Simulation summary

Calculations on an ordinary Si-Si bond near the interface between SiO2 and Si(001) (model 2) (1.9 Å into the Si from interface 1, total charge 0, reaction: Si-Si + NH3 → Si-NH2 + H-Si) with HISS (remark: one path at one site in one model; an end point may not be fully relaxed; more than one step, with one saddle converged; not checked against measurements) yield a relative energy of the transition state (zero: separated neutral site and NH3 gas molecule) of 2.25 eV.